KNa4Br5 (R-3m), on the lattice of KNa4Cl5
functional: PBEsol
lowest zone-centre optic mode frequency (negative when imaginary): 53.49 cm^-1